Calculated properties

| compound | space group | case | experiment | method | remark | result |
|---|---|---|---|---|---|---|
| the gas-phase dissociative ionization e⁻ + GaMe(OAc) → GaMe⁺ + OAc + 2 e⁻ | - | - | - | PBE0-D3(BJ)//ωB97X-D3(BJ) | not checked against measurements | thermochemical threshold energy at 0 K 10.72 eV |
| the gas-phase reaction Al(CH2tBu)Cl2 → AlCl2 + CH2tBu | - | - | - | a collision-limit estimate on CCSD(T)//PBE0-D3(BJ) | not checked against measurements | log10 of an upper bound on the high-pressure rate constant in s⁻¹ (200 °C) -17.2; log10 of an upper bound on the high-pressure rate constant in s⁻¹ (300 °C) -10.7; log10 of an upper bound on the high-pressure rate constant in s⁻¹ (400 °C) -6.2 |
| N_O in low-density a-InGaZnO₄ (5.24 g/cm³) | - | oxygen position formerly bound to gallium (1.91 Å), zinc (1.95 Å) and indium (2.17 Å) | - | r2SCAN | a learned potential made the glass; not checked against measurements, and a related check on crystals missed; a single hole may be bound too weakly; one site in one model | transition level below conduction band (0/-1) 0.78 eV; transition level above valence band (0/-1) 0.72 eV |
| gaseous Ta(O)H(OiPr)2 | - | name: hydridodiisopropoxooxotantalum | - | B2GP-PLYP-D3(BJ)//ωB97X-D3(BJ) | not checked against measurements | vertical ionization energy 10.26 eV; adiabatic ionization energy (the cation is rearranged) 7.34 eV |
| clean (111) facet of Cu | - | reaction [C5H9O2]* + HfCl4 → Cl* + [C5H9O2]HfCl3* at a full inhibitor layer of pivalic acid (bound by tBuCOOH → C5H9O2* + ½ H2; 3.4 per nm²), at a gas pressure of 10 Pa, in a 1.48 nm² simulation cell | - | transition-state theory on rev-vdW-DF2//r2SCAN+rVV10 | not checked against measurements; a chelated product may be lower; a product has no bond to the surface, and might desorb; from a constrained structure, not a true saddle; the product can fall back, so it assumes a further step that takes 1 s; the top may be a constrained point on the way into the layer; with estimated vibrations | log10 of the net rate per site in s⁻¹, ignoring competing reactions (150 °C) -6.7; log10 of the net rate per site in s⁻¹, ignoring competing reactions (250 °C) -6.5; log10 of the net rate per site in s⁻¹, ignoring competing reactions (350 °C) -7.4 |
| isolated system of one neutral gallium atom and one neutral zirconium atom | - | b = 0 trajectory on the lowest electronic state found, as a function of relative translational energy | - | scalar-relativistic r2SCAN | not checked against measurements | distance of closest approach (at 300 eV) 0.830 Å; distance of closest approach (at 1000 eV) 0.611 Å; distance of closest approach (at 3000 eV) 0.4313 Å |
| (11-27)-twin boundary in WC-prototype TaN | - | - | - | PBEsol | not checked against measurements | work of separation 4.47 J/m² |
| on Ru(10-11), the step Ru(cyclo-CH₂CHCHCHCHCH)(a) → Ru(a) + cyclo-CH₂CHCHCHCHCH(a) | - | - | - | optB88-vdW//rev-vdW-DF2 | the same calculation in rev-vdW-DF2 missed its lab check; the barrier may be too low, as DFT didn't follow the whole path | activation barrier from the adsorbed reactant 0.61 eV |
| zinc-blende GaAs | F-43m | Sb on Ga's site, with the pure elements as reservoirs | - | rev-vdW-DF2 with HSE06 band edges | not checked against measurements | formation energy with Fermi level in mid gap 2.38 eV; most stable charge with Fermi level in mid gap 1 e |
| Se vacancy near the interface of amorphous HfO2 on monolayer WSe2 | - | distance 1.6 Å from interface 1 into the WSe₂ monolayer, site bonded to 3 W atoms | - | HISS | one site in one model; the same calculation in HSE06 missed its lab check | effective correlation energy U (charge -1) 0.69 eV |
| one H2S molecule on free-standing graphene with a six-atom hole (one ring) whose 6 rim atoms are replaced by N | - | at the transition state for passing through | - | r2SCAN+rVV10 | the molecule can also react with the sheet | longest S-H bond length in the molecule 1.357 Å; widening of the opening (mean in-plane move of the nearest atoms away from the guest) 0.01 Å; largest displacement of an atom of the sheet 0.03 Å; deformation energy of the sheet 0.04 eV; net spin moment 0.93 μB |
| on Rh(111), the step Rh(cyclo-C(CHCH₃)CHCHCHCH)(a) → Rh(a) + cyclo-C(CHCH₃)CHCHCHCH(a) | - | - | - | optB88-vdW//rev-vdW-DF2 | the same calculation in rev-vdW-DF2 missed its lab check | activation barrier from the adsorbed reactant 0.29 eV |
| free-standing (011) slab of polar orthorhombic (Pca21) Hf₀.₅Zr₀.₅O₂ with 8 cation layers | - | polar axis c, Hf and Zr in alternate planes, with 1 × (O replaced by N on the positive face and O replaced by F on the negative face) per 37 Å² cell | - | r2SCAN on r2SCAN+rVV10 geometries | not checked against measurements; rough, as the bare film leaves this phase | energy change from the bare film (per pair of charges put on the faces, taking up HF and NH3 and giving off H2O, negative if favorable) 1.826 eV |
| reaction Cu(dmap)2* → Cu(CH3N(CH3)CH2CH(CH2)O)(dmap)* + H* on Al-terminated θ-CuAl2(001) | - | dmap: 1-dimethylamino-2-propoxide | - | RPBE//rev-vdW-DF2 | - | activation barrier from the adsorbed reactant 1.83 eV; energy of the transition state relative to the gas-phase reactant -0.86 eV |
| amorphous indium-gallium oxide (1:1 In:Ga) | - | O atom (neighbours Ga at 1.89 Å (which has 4 O), In at 2.08 Å (4 O), In at 2.18 Å (5 O); 2.12 Å from the defect) at an O vacancy (charge +2; the missing O was bonded to 2 In and 1 Ga; nearest metals In at 2.2 Å, In at 2.4 Å, Ga at 2.8 Å, Ga at 3.1 Å and Ga at 3.4 Å) | - | HSE06 on r2SCAN geometries | such values missed their lab check; a learned potential made the glass; includes a lasting rearrangement of the glass | quadrupole coupling C_Q of ¹⁷O 5.80 MHz; field-gradient asymmetry η 0.60 |
| TiN | Fm-3m | - | formation enthalpy -334 kJ/mol | r2SCAN | - | formation energy -1.95 eV/atom |
| gas-phase dissociative electron attachment e⁻ + GeEt2Cl2 → GeEtCl2 + C2H5⁻ | - | - | - | PBE0-D3(BJ)//ωB97X-D3(BJ) | not checked against measurements | thermochemical threshold energy at 0 K 3.48 eV |
| amorphous gallium-zinc oxide (1:5 Ga:Zn) | - | Zn atom (bonded to 4 O; 3.38 Å from the defect) at an O vacancy (charge 0; the missing O was bonded to 2 Ga and 1 Zn; nearest metals Ga at 1.4 Å, Ga at 1.6 Å, Zn at 1.7 Å, Zn at 3.3 Å and Zn at 3.4 Å) | - | r2SCAN | not checked against measurements; a learned potential made the glass; with the core hole its sign may differ | initial-state Zn 1s binding-energy shift (relative to its element's mean in the defect-free film) -0.41 eV; initial-state Zn 1s binding-energy shift (relative to the same atom without the defect) -0.02 eV |
| an O vacancy near the interface of amorphous Al2O3 on amorphous InGaZnO4 | - | 2.5 Å into the amorphous InGaZnO4 from interface 2, at a site bonded to 1 Ga + 2 In + 1 Zn | - | HSE06 | one site in one model | net spin moment (charge state +2) 0.00 μB; shortest distance across the vacancy, Zn-In (charge state +2) 3.03 Å |
| amorphous In-Ga-Zn oxide (In:Ga:Zn = 5:1:6) | - | In atom (bonded to 4 O at 1.99 to 2.09 Å), defect-free, quenched sample 3 | - | r2SCAN with semicore states | such values missed their lab check, which had only other elements; a learned potential made the glass | quadrupole coupling C_Q of ¹¹⁵In 347 MHz |
| reaction SiO* → O* + Si* on Ru/Si-terminated CsCl-type RuSi(110) | - | - | - | rev-vdW-DF2 | not checked against measurements; a pose that displaces a surface atom is lower | reaction energy (each species adsorbed separately) 0.36 eV |
| TiC | Fm-3m | Mn migration by the vacancy mechanism, on C's site, paired with a vacancy of C, rich limits set by the pure elements or spontaneous vacancies, ignoring other compounds | - | r2SCAN | this method missed its lab check; a lower path may be missing; diffusion in real samples may be far faster | activation energy of diffusion with equilibrium vacancies (Ti-rich) 1.78 eV; activation energy of diffusion with equilibrium vacancies (C-rich) 2.58 eV |
| uncovered (111) face of iridium | - | Cl atom (in BCl2; bonded to B, and to Ir of the surface) of reacted BCl3 (split into BCl2 (on Ir) and Cl (on Ir)), at a coverage of 0.98/nm² | - | RPBE ΔSCF on r2SCAN+rVV10 geometries | not checked against measurements; other products may be lower | core-level Cl 2p3/2 binding-energy shift (relative to Cl bonded to B in gaseous BCl3, after adding the adsorbate-free surface's work function) -2.23 eV |
| CH₂CHCCH* → CH₂CHCC* + H* on Mo(321) | - | - | - | RPBE//rev-vdW-DF2 | - | activation barrier from the adsorbed reactant 0.95 eV; energy of the transition state relative to the gas-phase reactant -2.73 eV |
| [Mn(HO₂)(OH)(H₂O)₄] dissolved in water | - | octahedral, sextet, ligand bound by 1 O, protonated at O; ligand, in any protonation state: peroxide | - | ωB97M-V/SMD//B3LYP-D4 with no outer waters | - | intrinsic atomic orbital charge on Mn 1.41 e; intrinsic atomic orbital charge on the HO2 ligand -0.78 e; mean intrinsic atomic orbital charge per water ligand 0.04 e; intrinsic atomic orbital charge on the hydroxide ligand -0.81 e; intrinsic atomic orbital charge on the most positive H 0.428 e; spin population on Mn 4.78 |
| reaction Ti(CH3CH(CH3)O)2* → Ti(CH3CH(CH3)O)(CH3C(CH3)O)* + H* on Al-terminated γ-TiAl(110) | - | - | - | RPBE//rev-vdW-DF2 | may include the slab's own magnetism; the barrier may be too low, as DFT didn't follow the whole path | activation barrier from the adsorbed reactant 1.06 eV |
| α-quartz SiO2 | P3221 | F on O's site next to interstitial H, charge 0, C1 symmetry, local vibrational mode: the highest of 4, mainly a stretch of Si-H | - | PBEsol at r2SCAN's lattice | - | harmonic wavenumber 2409 cm-1 |
| clean Si(100)-p(2×2) surface with asymmetric dimers | - | C atom (bonded to H, O and 2 C) of intact adsorbed AlMe2(OiPr), at a coverage of 0.85/nm² | - | PBEsol ΔSCF on r2SCAN+rVV10 geometries | not checked against measurements; at best metastable, as a reacted form is lower; less sure, as electrons probably drifted into a level that the hole pulls down | core-level C 1s binding-energy shift (relative to C bonded to H, O and 2 C in gaseous AlMe2(OiPr)) -0.19 eV |
| amorphous In-Ga-Zn-O (In:Ga:Zn = 4:2:3) | - | In atom (bonded to 6 O; 3.85 Å from the defect) at interstitial H (charge -1; as a hydroxyl; nearest metals Zn at 2.4 Å, In at 2.6 Å, In at 2.6 Å, In at 3.0 Å and In at 3.0 Å) | - | LAK on r2SCAN geometries | such values missed their lab check, which had only other elements; a learned potential made the glass; it may ionize in a larger cell; metals trap two of the electrons, and in HSE06 such forms are almost never as stable as charge +1; includes a lasting rearrangement of the glass | quadrupole coupling C_Q of ¹¹⁵In -225 MHz |
| W | Im-3m | randomly distributed H interstitials, concentration of 3.0 per 100 host sites, no thermal vibrations, isotropic average | - | PBEsol + Kubo-Greenwood | not checked against measurements; the extrapolation to zero broadening is over 20% unsure | residual resistivity 2.0 μΩ cm; residual resistivity per defect concentration 0.67 μΩ cm per % of sites |
| SiO₂ on the (0001) and (000-1) surfaces of 4H-SiC | - | Si atom (bonded to 3 O at 1.62 to 1.65 Å; 1.4 Å from the defect's centre; 3.1 Å into the amorphous SiO2 from the interface at the C face (000-1) of 4H-SiC) at an O vacancy (charge 0; 3.8 Å into the amorphous SiO2 from the interface at the C face (000-1) of 4H-SiC) in a stack | - | r2SCAN ΔSCF on HSE06 geometries | atoms' shifts narrowly missed their lab check; one small model of the interface; the frozen core made Si's shifts 12% too large in test molecules; includes this model's interface dipole | core-level Si 2p binding-energy shift (relative to the mean line inside the 4H-SiC without the defect) 1.83 eV |
| gaseous IrH(CO)4 | - | name: tetracarbonylhydridoiridium | - | PBE0-D3(BJ)//ωB97X-D3(BJ) | not checked against measurements | vertical ionization energy 9.12 eV; adiabatic ionization energy 8.28 eV; adiabatic electron affinity 0.70 eV; anion vertical detachment energy 1.92 eV |